Within G0W0@ωB97X-D3(BJ)//ωB97X-D3(BJ), gaseous In(iPr)3 (name: triisopropylindium) (remark: not checked against measurements) is found to have an E_B of occupied level 2 (numbered from the HOMO, degenerate levels grouped) of 11.3 eV, an E_B of occupied level 3 (numbered from the HOMO, degenerate levels grouped) of 11.9 eV, an E_B of occupied level 4 (numbered from the HOMO, degenerate levels grouped) of 13.5 eV, an E_B of occupied level 5 (numbered from the HOMO, degenerate levels grouped) of 13.8 eV, an E_B of occupied level 6 (numbered from the HOMO, degenerate levels grouped) of 14.6 eV and an E_B of occupied level 7 (numbered from the HOMO, degenerate levels grouped) of 15.1 eV.
Within G0W0@ωB97X-D3(BJ)//ωB97X-D3(BJ), gaseous InMe3(OMe2) (name: (dimethyl ether)trimethylindium) (remark: not checked against measurements) is found to have an E_B of occupied level 2 (numbered from the HOMO, degenerate levels grouped) of 11.1 eV, an E_B of occupied level 3 (numbered from the HOMO, degenerate levels grouped) of 12.1 eV, an E_B of occupied level 4 (numbered from the HOMO, degenerate levels grouped) of 13.1 eV, an E_B of occupied level 5 (numbered from the HOMO, degenerate levels grouped) of 13.5 eV, an E_B of occupied level 6 (numbered from the HOMO, degenerate levels grouped) of 14.4 eV and an E_B of occupied level 7 (numbered from the HOMO, degenerate levels grouped) of 15.0 eV.
gaseous GaCl(NH2)2 (name: diamidochlorogallium) was studied in G0W0@ωB97X-D3(BJ)//ωB97X-D3(BJ) (remark: not checked against measurements), where its E_B of occupied level 2 (numbered from the HOMO, degenerate levels grouped) equals 10.5 eV, its E_B of occupied level 3 (numbered from the HOMO, degenerate levels grouped) equals 11.5 eV, its E_B of occupied level 4 (numbered from the HOMO, degenerate levels grouped) equals 11.8 eV, its E_B of occupied level 5 (numbered from the HOMO, degenerate levels grouped) equals 12.7 eV, its E_B of occupied level 6 (numbered from the HOMO, degenerate levels grouped) equals 13.6 eV and its E_B of occupied level 7 (numbered from the HOMO, degenerate levels grouped) equals 16.2 eV.
Within G0W0@ωB97X-D3(BJ)//ωB97X-D3(BJ), gaseous AlCl3(NMe3) (name: trichloro(trimethylamine)aluminium) (remark: not checked against measurements) is found to have an E_B of occupied level 2 (numbered from the HOMO, degenerate levels grouped) of 11.4 eV, an E_B of occupied level 3 (numbered from the HOMO, degenerate levels grouped) of 11.6 eV, an E_B of occupied level 4 (numbered from the HOMO, degenerate levels grouped) of 11.7 eV, an E_B of occupied level 5 (numbered from the HOMO, degenerate levels grouped) of 12.5 eV, an E_B of occupied level 6 (numbered from the HOMO, degenerate levels grouped) of 12.9 eV and an E_B of occupied level 7 (numbered from the HOMO, degenerate levels grouped) of 14.4 eV.
Within G0W0@ωB97X-D3(BJ)//ωB97X-D3(BJ), gaseous Zn(NHtBu)2 (name: bis(tert-butylamido)zinc) (remark: not checked against measurements) is found to have an E_B of occupied level 2 (numbered from the HOMO, degenerate levels grouped) of 10.8 eV, an E_B of occupied level 3 (numbered from the HOMO, degenerate levels grouped) of 11.4 eV, an E_B of occupied level 4 (numbered from the HOMO, degenerate levels grouped) of 11.9 eV, an E_B of occupied level 5 (numbered from the HOMO, degenerate levels grouped) of 12.1 eV, an E_B of occupied level 6 (numbered from the HOMO, degenerate levels grouped) of 12.9 eV and an E_B of occupied level 7 (numbered from the HOMO, degenerate levels grouped) of 12.9 eV.
gaseous Zn(SMe)2 (name: bis(methanethiolato)zinc) was studied in G0W0@ωB97X-D3(BJ)//ωB97X-D3(BJ) (remark: not checked against measurements), where its E_B of occupied level 2 (numbered from the HOMO, degenerate levels grouped) equals 9.8 eV, its E_B of occupied level 3 (numbered from the HOMO, degenerate levels grouped) equals 11.0 eV, its E_B of occupied level 4 (numbered from the HOMO, degenerate levels grouped) equals 12.6 eV, its E_B of occupied level 5 (numbered from the HOMO, degenerate levels grouped) equals 12.8 eV, its E_B of occupied level 6 (numbered from the HOMO, degenerate levels grouped) equals 15.0 eV and its E_B of occupied level 7 (numbered from the HOMO, degenerate levels grouped) equals 15.1 eV.
Within G0W0@ωB97X-D3(BJ)//ωB97X-D3(BJ), gaseous SbCl2I (name: dichloroiodoantimony) (remark: not checked against measurements) is found to have an E_B of occupied level 2 (numbered from the HOMO, degenerate levels grouped) of 10.2 eV, an E_B of occupied level 3 (numbered from the HOMO, degenerate levels grouped) of 10.4 eV, an E_B of occupied level 4 (numbered from the HOMO, degenerate levels grouped) of 11.7 eV, an E_B of occupied level 5 (numbered from the HOMO, degenerate levels grouped) of 12.0 eV, an E_B of occupied level 6 (numbered from the HOMO, degenerate levels grouped) of 13.0 eV and an E_B of occupied level 7 (numbered from the HOMO, degenerate levels grouped) of 13.4 eV.
gaseous SnMe3I (name: iodotrimethyltin) was studied in G0W0@ωB97X-D3(BJ)//ωB97X-D3(BJ) (remark: not checked against measurements), where its E_B of occupied level 2 (numbered from the HOMO, degenerate levels grouped) equals 10.5 eV, its E_B of occupied level 3 (numbered from the HOMO, degenerate levels grouped) equals 10.8 eV, its E_B of occupied level 4 (numbered from the HOMO, degenerate levels grouped) equals 14.2 eV, its E_B of occupied level 5 (numbered from the HOMO, degenerate levels grouped) equals 14.5 eV, its E_B of occupied level 6 (numbered from the HOMO, degenerate levels grouped) equals 15.3 eV and its E_B of occupied level 7 (numbered from the HOMO, degenerate levels grouped) equals 20.5 eV.
gaseous GaMe2(OAc) (name: (acetato)dimethylgallium) was studied in G0W0@ωB97X-D3(BJ)//ωB97X-D3(BJ) (remark: not checked against measurements), where its E_B of occupied level 2 (numbered from the HOMO, degenerate levels grouped) equals 11.0 eV, its E_B of occupied level 3 (numbered from the HOMO, degenerate levels grouped) equals 11.3 eV, its E_B of occupied level 4 (numbered from the HOMO, degenerate levels grouped) equals 13.8 eV, its E_B of occupied level 5 (numbered from the HOMO, degenerate levels grouped) equals 14.0 eV, its E_B of occupied level 6 (numbered from the HOMO, degenerate levels grouped) equals 14.1 eV and its E_B of occupied level 7 (numbered from the HOMO, degenerate levels grouped) equals 14.7 eV.
gaseous ZnMe(vinyl) (name: methyl(vinyl)zinc) was studied in G0W0@ωB97X-D3(BJ)//ωB97X-D3(BJ) (remark: not checked against measurements), where its E_B of occupied level 2 (numbered from the HOMO, degenerate levels grouped) equals 10.0 eV, its E_B of occupied level 3 (numbered from the HOMO, degenerate levels grouped) equals 11.3 eV, its E_B of occupied level 4 (numbered from the HOMO, degenerate levels grouped) equals 13.5 eV, its E_B of occupied level 5 (numbered from the HOMO, degenerate levels grouped) equals 13.7 eV, its E_B of occupied level 6 (numbered from the HOMO, degenerate levels grouped) equals 15.2 eV and its E_B of occupied level 7 (numbered from the HOMO, degenerate levels grouped) equals 16.7 eV.
Within G0W0@ωB97X-D3(BJ)//ωB97X-D3(BJ), gaseous ZnMe(nBu) (name: butyl(methyl)zinc) (remark: not checked against measurements) is found to have an E_B of occupied level 2 (numbered from the HOMO, degenerate levels grouped) of 11.0 eV, an E_B of occupied level 3 (numbered from the HOMO, degenerate levels grouped) of 11.7 eV, an E_B of occupied level 4 (numbered from the HOMO, degenerate levels grouped) of 12.1 eV, an E_B of occupied level 5 (numbered from the HOMO, degenerate levels grouped) of 12.8 eV, an E_B of occupied level 6 (numbered from the HOMO, degenerate levels grouped) of 13.4 eV and an E_B of occupied level 7 (numbered from the HOMO, degenerate levels grouped) of 13.9 eV.
gaseous InBr (name: indium monobromide) was studied in G0W0@ωB97X-D3(BJ)//ωB97X-D3(BJ) (remark: not checked against measurements), where its E_B of occupied level 2 (numbered from the HOMO, degenerate levels grouped) equals 10.1 eV, its E_B of occupied level 3 (numbered from the HOMO, degenerate levels grouped) equals 12.9 eV, its E_B of occupied level 4 (numbered from the HOMO, degenerate levels grouped) equals 22.9 eV, its E_B of occupied level 5 (numbered from the HOMO, degenerate levels grouped) equals 24.7 eV and its E_B of occupied level 6 (numbered from the HOMO, degenerate levels grouped) equals 25.1 eV.